Simulation summary

Calculations on cyclo[C(CH3)N(CH3)SiN(CH3)]* → SiN(C(CH3)(NCH3))(CH3)* on Ni(111) with rev-vdW-DF2 (remark: not checked against measurements) yield a ΔE of reaction with adsorbates at infinite separation of -0.20 eV.

With ωB97M-V//r2SCAN+rVV10, we obtain for the ligand transfer O* + COF2 → O-COF* + F*, which hands F to a top Y atom (originally bonded to 5 O) on bare bixbyite Y2O3(111) surface (simulation cell with a 1.94 nm² cross-section parallel to the surface) (remark: not checked against measurements; a halogen has also taken the site of a surface O; the ligand ends on another atom) a reaction energy from the separated reactants to the product, at the best site found of -4.28 eV.

With rev-vdW-DF2//r2SCAN+rVV10, we obtain for the reaction H(g) + CH3* → CH4(g) (abstraction by a radical) at a surface Si atom on otherwise H-covered 3C-SiC(001)-2×1 (a neighbouring Si bears H, 1.52 nm² cell) (remark: not checked against measurements) an energy of reaction between isolated reactants and isolated products of -1.37 eV, a reaction energy ΔE, separated reactants → adsorbed products (before desorption) of -1.47 eV and an energy cost of desorbing the gaseous product from the surface of 0.10 eV.

Calculations on the reaction C2* → 2 C* on Al-terminated Ni2Al3(10-11) with optB88-vdW//rev-vdW-DF2 (remark: not checked against measurements) yield a ΔE of reaction with adsorbates at infinite separation of -1.32 eV.

With optB88-vdW//rev-vdW-DF2, we obtain for the reaction Ru(tmm)* → Ru(CH2C(CH)CH2)* + H* on Al/Ru-terminated RuAl(110) (tmm: trimethylenemethane) (remark: this method puts whole depositions too far uphill) a ΔE of reaction with adsorbates at infinite separation of -0.13 eV.

Calculations on the etch step (*Ge)GeF3 + F(g) → *Ge• + GeF4(g) (F• breaking the last Ge-Ge back bond; once the site has reacted with 2 F2) on Ge(110), with one F on each top Ge atom (1.36 nm² cell) with HSE06-D3(BJ)//r2SCAN+rVV10 (remark: not checked against measurements; other bonds change too) yield an E_rxn, isolated reactants to isolated products of -3.34 eV, a reaction energy before product desorption, relative to the separated reactants of -3.78 eV and a desorption energy of the gaseous reaction product of 0.44 eV.

Calculations on the reaction Ni(tmeda)Cl* → NiCl* + tmeda* on Al-terminated NiAl(100) (tmeda: tetramethylethylenediamine) with RPBE//rev-vdW-DF2 (remark: this method puts whole depositions too far uphill) yield a ΔE of reaction with adsorbates at infinite separation of 0.18 eV.

With rev-vdW-DF2, we obtain for the dissociation of SiOC(CF3)(CHC(CF3)(O))* into hfac* and Si* on Ir(100) (hfac: hexafluoroacetylacetonate) (remark: not checked against measurements) a ΔE of reaction with adsorbates at infinite separation of -0.55 eV.

Calculations on the reaction Mo((CH3)3CN)2(NH3)* → Mo((CH3)3CNH)((CH3)3CN)(NH2)* on Mo/N-terminated β-Mo2N(001) with rev-vdW-DF2 (remark: this method puts whole depositions too far uphill; the program warned about an electronic state) yield a ΔE of reaction with adsorbates at infinite separation of -0.54 eV.

With optB88-vdW//rev-vdW-DF2, we obtain for the reaction Ni(CH3CH(CH2)NC(CH3)NCH(CH3)CH3)(iPr-amd)* → Ni(iPr-amd)* + CH3CH(CH2)NC(CH3)NCH(CH3)CH3* on Ni/Si-terminated NiSi(010) (axes b < a < c) (iPr-amd: N,N'-diisopropylacetamidinate) (remark: this method puts whole depositions too far uphill; the surface itself rearranges) a ΔE of reaction with adsorbates at infinite separation of -1.60 eV.

Calculations on the reaction Rh(EtCp)(chd)* + O* → Rh(chd)* + cyclo[C(CH2CH3)CH(O)CHCHCH]* on Rh(100) (chd: 1,3-cyclohexadiene) with optB88-vdW//rev-vdW-DF2 (remark: this method puts whole depositions too far uphill) yield a ΔE of reaction with adsorbates at infinite separation of -2.09 eV.

Calculations on the etch step (*O)(*Si)(*SiF)SiF + F(g) → (*O)(*SiF)SiF2 + *Si• (F• breaking the Si-Si back bond; O inserted in one of its back bonds) on Si(100)-(2×1), with one F on each dimer atom (1.18 nm² cell) with RPBE//r2SCAN+rVV10 (remark: not checked against measurements; its electronic state is in doubt) yield a reaction energy with the separated reactants as the zero of energy of -4.05 eV.

Calculations on AlH(CH3)Cl(ads) → AlH(CH3)(ads) + Cl(ads) on Al/Cu-terminated θ-CuAl2(101) with r2SCAN+rVV10//rev-vdW-DF2 (remark: this method puts whole depositions too far uphill) yield a ΔE of reaction with adsorbates at infinite separation of -0.08 eV.

Calculations on the reaction O-Zr(C5H5)(NMe2)2* + O3 → O-Zr(C5H5)(NMe2)(NMeCH2-OOOH)* (oxidant's insertion; following O-H* + ZrCp(NMe2)3 → O-Zr(C5H5)(NMe2)2* + HNMe2; the grafted Zr is bonded to one O of the surface) on alpha-cristobalite SiO2 (101) surface, single silanol coverage 4.9 /nm² (cell cross-section 1.63 nm² parallel to the surface) with HSE06-D3(BJ)//r2SCAN+rVV10 (remark: not checked against measurements) yield a reaction energy with the separated reactants as the zero of energy, to the product of -2.69 eV.

With RPBE//rev-vdW-DF2, we obtain for the AlI2* + CuI* → AlI3* + Cu* step on the (001) facet of the η2 phase of CuAl with Al/Cu termination, Miller indices referred to axes b < c < a (remark: this method puts whole depositions too far uphill) a ΔE of reaction with adsorbates at infinite separation of 0.33 eV.

With RPBE//rev-vdW-DF2, we obtain for the reaction cyclo[CCCHCHCHCH]* → cyclo[CCCCHCHCH]* + H* on Si-terminated tetragonal WSi2(112) precovered with 14.5 Si per nm² (1.24 nm² of surface per periodic cell) (remark: not checked against measurements; the surface itself rearranges; an adsorbed state may be short-lived; the layer rearranges into a lower form than its reference; the search may have missed a lower arrangement of the layer) a ΔE of reaction with adsorbates at infinite separation of 0.48 eV.

Calculations on the etch step (*Br)(*OH)GaBr2 → the surface without it + GaBr3(g) (GaBr3 leaving; once the site has reacted with 3 HBr) on bare surface of noncrystalline InGaZnO4 (cleavage of the 1.93 Å bond of the Ga initially coordinated by O at 1.93 Å and Br at 2.28, 2.28 and 2.39 Å, cell area 1.16 nm²) with rev-vdW-DF2//r2SCAN+rVV10 (remark: not checked against measurements; it's only for a move to another site; one patch of a glass that a learned potential made) yield a reaction energy with the products still on the surface, before desorption of 0.08 eV.

With rev-vdW-DF2, we obtain for the elementary step BBr2* + * → BBr* + Br* on W(110) (remark: not checked against measurements) a ΔE of reaction with adsorbates at infinite separation of -1.15 eV.

With optB88-vdW//rev-vdW-DF2, we obtain for dissociation of adsorbed Al(acac)(CH3)2 into adsorbed Al(acac)(CH3) and CH3 on Cu(111) (acac: acetylacetonate) (remark: this method puts whole depositions too far uphill) a ΔE of reaction with adsorbates at infinite separation of -0.06 eV.

With r2SCAN+rVV10, we obtain for the etch step (*N)2(*NH)SiBr + HCl(g) → (*N)2SiBrCl···*NH2 (HCl adding across the Si-N back bond (to *NH)) on β-phase Si3N4 (0001) surface functionalized with NH2 at 6.0 groups/nm² and NH at 6.0 groups/nm² (computational cell spanning 1.50 nm² in the surface plane) (remark: not checked against measurements; other bonds change too) a product energy minus the sum of the isolated reactant energies of -0.54 eV.

With rev-vdW-DF2, we obtain for the decomposition of adsorbed CHC to adsorbed C2 and adsorbed H on silicon-terminated NbSi2(10-12) with 11.7 preadsorbed silicon atoms per square nanometer (1.53 nm² of surface per periodic cell) (remark: not checked against measurements; the surface itself rearranges; the layer rearranges into a lower form than its reference; the layer has a lower arrangement that the search missed) a ΔE of reaction with adsorbates at infinite separation of 0.33 eV.

Calculations on the surface reaction CH3OH(ad) → CH2OH(ad) + H(ad) on ethylbenzene-modified Mo(321) (1.2 molecules nm⁻²) (1.67 nm² cell, PhEt: ethylbenzene) with r2SCAN+rVV10//rev-vdW-DF2 (remark: not checked against measurements) yield a ΔE of reaction with adsorbates at infinite separation of -0.85 eV.

With PBE0-D3(BJ) on r2SCAN+rVV10 geometries, we obtain for the reaction B-O + H2 → B-H + H-O of one molecule with one B-O bond in B-doped silica glass with B/Si = 4/15 (simulated as Si30B8O72) (lowest of all such bonds tested) (remark: the same calculation in r2SCAN+rVV10 missed its lab check on reaction energies; the glass is a bond-switching model) a reaction energy ΔE referenced to the isolated molecule and the bare glass, negative if favorable of 0.31 eV.

With optB88-vdW//rev-vdW-DF2, we obtain for the reaction SiCl4* → SiCl3* + Cl* on Si-terminated Mo3Si(110) precovered with 4.4 Cl per nm² (1.35 nm² cell) (remark: not checked against measurements) a ΔE of reaction with adsorbates at infinite separation of -1.27 eV.

Calculations on the elementary step CoH(PF3)4* + * → Co(PF3)4* + H* on Co(0001) with optB88-vdW//rev-vdW-DF2 (remark: this method puts whole depositions too far uphill) yield a ΔE of reaction with adsorbates at infinite separation of -0.59 eV.

With optB88-vdW//rev-vdW-DF2, we obtain for the dissociation of adsorbed SiHCl3 into adsorbed SiHCl2 and adsorbed Cl on the Si-terminated (111) surface of CoSi2 precovered with 3.4 ethylcyclopentadienyl (EtCp) per nm² (1.49 nm² of surface per periodic cell) (remark: not checked against measurements; the layer rearranges into a lower form than its reference; the layer has a lower arrangement that the search missed) a ΔE of reaction with adsorbates at infinite separation of -0.13 eV.

With optB88-vdW//rev-vdW-DF2, we obtain for the reaction Co(acac)3* + H* → Co(acac)2* + Hacac* on Al/Co-terminated CoAl(110) (Hacac: acetylacetone (enol), acac: acetylacetonate) (remark: this method puts whole depositions too far uphill; the program warned about an electronic state) a ΔE of reaction with adsorbates at infinite separation of -0.80 eV.

With rev-vdW-DF2, we obtain for *SiH2Br → *SiHBr + *H on Mo5Si3(110) (Si-terminated) (remark: not checked against measurements) a ΔE of reaction with adsorbates at infinite separation of -0.08 eV.

Calculations on the reaction SiI3OH* → SiI3* + OH* on Mo/Si-terminated tetragonal MoSi2(110) with rev-vdW-DF2 (remark: not checked against measurements) yield a ΔE of reaction with adsorbates at infinite separation of 0.01 eV.

With optB88-vdW//rev-vdW-DF2, we obtain for the reaction Hf(cyclo[CCHCHCHCH])CpCl* → HfCpCl* + cyclo[CCHCHCHCH]* on Hf/N-terminated HfN(100) (remark: this method puts whole depositions too far uphill) a ΔE of reaction with adsorbates at infinite separation of 0.74 eV.

Calculations on the ligand transfer F* + TiCl4 → Cl* + TiFCl3, which hands Cl to a top Sc atom (originally bonded to 5 F; already with 2 Cl in place of as many F) on fivefold-coordinated site on ScF3(100) (simulation cell with a 1.62 nm² cross-section parallel to the surface) with RPBE//r2SCAN+rVV10 (remark: not checked against measurements; other bonds change too) yield an E_rxn, isolated reactants to isolated products of -0.12 eV, a reaction energy before product desorption, relative to the separated reactants of 0.26 eV and a desorption energy of the gaseous reaction product of -0.38 eV.

Calculations on the ligand transfer F* + AlCl(CH3)2 → CH3* + AlFCl(CH3), which hands CH3 to a top In atom (originally bonded to 3 O and 3 F; already with 2 CH3 in place of as many F; already 2.7 Å from its original site) on F-covered bixbyite In2O3(111) with 3.4 F atoms per nm² (simulation cell with a 1.78 nm² cross-section parallel to the surface) with rev-vdW-DF2//r2SCAN+rVV10 (remark: not checked against measurements; other bonds change too) yield an E_rxn, isolated reactants to isolated products of -0.16 eV, a reaction energy before product desorption, relative to the separated reactants of -1.96 eV and a desorption energy of the gaseous reaction product of 1.80 eV.